wurtzite GaN (space group P63mc), Li on Ga's site next to Mn on Ga's site, charge 0, spin 1, about Cs symmetry, nucleus: Ga with 4 N at 1.93 to 2.01 Å, 3.2 Å from the atom with the most spin, mean of 2 alike by DD-PBE0 on HSE06 geometries (remark: the isotropic part lacks core polarization) => isotropic hyperfine parameter a(⁶⁹Ga) 25.7 MHz, anisotropic part (A∥ − a_iso)/2 of the ⁶⁹Ga hyperfine interaction 2.09 MHz